Computed values

At the HSEsol level, VNbO5 (space group Cm) shows a computed band gap of 3.03 eV.
According to GGA-PBE, a 2D sheet of ordered Hf0.5Zr0.5S2 has an electron affinity of 5.22 eV.
At the PET-OMat-S (machine-learned potential) level, ordered CuFeAs0.5Sb0.5 (space group P4mm) shows a formation energy of 0.03 eV/atom.
At the GGA-PBE level, Ba3Ti2SnO9 (space group Pmm2) shows a lattice constant a of 4.076 Å, a lattice constant b of 12.16 Å, a lattice constant c of 4.200 Å, a density of 6.145 g/cm³, a mean distance to the nearest neighbour of 2.134 Å and a shortest distance from Sn to its first shell of neighbours of 2.038 Å.